outward migration of carbon at Rh(100), 1.7 × 10¹⁴ C atoms/cm², migration from the most favorable site 2.15–4.3 Å deep to the most favorable one no deeper than 2.15 Å by r²SCAN+rVV10 + harmonic transition-state theory on rescaled rev-vdW-DF2 geometries and vibrations => log10 of the rate constant in s⁻¹ (200 °C) -5.7, log10 of the rate constant in s⁻¹ (300 °C) -2.4, log10 of the rate constant in s⁻¹ (400 °C) -0.1
boron in-diffusion at Cu(111), B areal density 2.0 nm⁻², from the energetically preferred site in the top 2.15 Å to that 2.15–4.3 Å below the surface by rev-vdW-DF2 + harmonic transition-state theory (remark: not checked against measurements) => log10 of the rate constant in s⁻¹ (200 °C) -0.4, log10 of the rate constant in s⁻¹ (300 °C) 2.0, log10 of the rate constant in s⁻¹ (400 °C) 3.6
inward diffusion of H at the Ru(0001) surface, the most weakly bound atom of an adsorbed layer of 10.5 H atoms/nm² (6 per cell), with the others left on the surface, from its most stable site on the surface to that up to 2.15 Å deep, no tunneling by BEEF-vdW + harmonic transition-state theory on rescaled rev-vdW-DF2 geometries and vibrations (remark: not checked against measurements; metastable, as a structure with another adatom moved lies lower; rough, as the saddle is mainly a motion of other atoms; the saddle leads to a state with another adatom moved) => log10 of the rate constant in s⁻¹ (200 °C) 4.0, log10 of the rate constant in s⁻¹ (300 °C) 5.6, log10 of the rate constant in s⁻¹ (400 °C) 6.7
nitrogen in-diffusion at Mo(110), N overlayer of areal density 5.3 nm⁻² (3 atoms per cell), most weakly held atom penetrating from its optimal site no more than 2.15 Å beneath the surface to its optimal site 2.15 to 4.3 Å beneath it, remainder left adsorbed by rev-vdW-DF2 + harmonic transition-state theory (remark: not checked against measurements) => log10 of the rate constant in s⁻¹ (200 °C) -3.0, log10 of the rate constant in s⁻¹ (300 °C) -0.2, log10 of the rate constant in s⁻¹ (400 °C) 1.8
gas-phase reaction Si(CH3)3(OCH(CH2N(CH3)2)(CH3)) → CH3N(CH3)CH2C(CH3)O + SiH(CH3)3 by transition-state theory on PBE0-D3(BJ) with Lindemann falloff (remark: the same calculation in ωB97M-V missed its lab check on main-group rates) => log10 of the rate constant in s⁻¹ (300 °C, in 100 Pa of N2) -12.8
outward diffusion of F at the Si-terminated CoSi2(111) surface, 2.0 F atoms/nm², from its most stable site up to 2.58 Å deep to that on the surface by RPBE + harmonic transition-state theory on rescaled rev-vdW-DF2 geometries and vibrations (remark: not checked against measurements; the thin clean slab is slightly more stable with its upper planes slid; the saddle leads to a state with a displaced host atom) => log10 of the rate constant in s⁻¹ (200 °C) 4.4, log10 of the rate constant in s⁻¹ (300 °C) 5.9, log10 of the rate constant in s⁻¹ (400 °C) 6.9
migration of the N atom from a deeper site toward the Si-terminated (021) surface of ZrSi$_2$, axes c < a < b, 1.6 N atoms/nm², from its most stable site up to 2.58 Å deep to that on the surface by BEEF-vdW + harmonic transition-state theory on rescaled rev-vdW-DF2 geometries and vibrations (remark: not checked against measurements; a host atom moved far off its site) => log10 of the rate constant in s⁻¹ (200 °C) 9.3, log10 of the rate constant in s⁻¹ (300 °C) 9.9, log10 of the rate constant in s⁻¹ (400 °C) 10.4
gas-phase reaction SiI3OC(CH3)(CHC(CH3)(O)) → CH3CCC(CH3)O + SiI3OH by transition-state theory on PBE0-D3(BJ) with Lindemann falloff (remark: the same calculation in ωB97M-V missed its lab check on main-group rates) => log10 of the rate constant in s⁻¹ (300 °C, in 100 Pa of N2) -14.0
the gas-phase reaction Hhfac → CF3CCC(CF3)O + H2O, Hhfac: hexafluoroacetylacetone (enol), hfac: hexafluoroacetylacetonate by transition-state theory on r²SCAN-D4//PBE0-D3(BJ) with Lindemann falloff (remark: the same calculation in ωB97M-V missed its lab check on main-group rates) => log10 of the rate constant in s⁻¹ (300 °C, in 100 Pa of N2) -18.5
hydrogen in-diffusion at Ir(111), hydrogen coverage 1.7 nm⁻², from the most favorable site on the surface to the most favorable one at most 2.15 Å beneath it, neglecting quantum tunneling by rev-vdW-DF2 + harmonic transition-state theory => log10 of the rate constant in s⁻¹ (200 °C) -5.2, log10 of the rate constant in s⁻¹ (300 °C) -2.1, log10 of the rate constant in s⁻¹ (400 °C) 0.1
amorphous SiCN:H dielectric whose H atomic fraction is 39% (represented by Si$_{36}$N$_{22}$C$_{28}$H$_{54}$), reaction Si-N + CH3OH → Si-OCH3 + H-N of one molecule with one Si-N bond, single bond of length 1.75 Å chosen for a low saddle-point energy, nearest neighbours 1 H and 3 N for the attacked Si and 3 Si for the leaving N, angles to the bond at the latter 113° and 122° by transition-state theory on r²SCAN+rVV10 (remark: not checked against measurements; the glass is a bond-switching model; may be several orders of magnitude too high; the highest of 2 saddles; no tunnelling or back reaction) => log10 of the rate constant in s⁻¹ (once the molecule is beside the bond, 25 °C) -3.2, log10 of the rate per bond in s⁻¹ (in equilibrium with the gas at 1 bar, 25 °C) -3.2
outward diffusion of F at the Al/Sc-terminated Al3Sc(111) surface, 1.1 F atoms/nm², from its most stable site up to 2.15 Å deep to that on the surface by RPBE + harmonic transition-state theory on rescaled rev-vdW-DF2 geometries and vibrations (remark: not checked against measurements) => log10 of the rate constant in s⁻¹ (200 °C) 11.7, log10 of the rate constant in s⁻¹ (300 °C) 11.9, log10 of the rate constant in s⁻¹ (400 °C) 12.0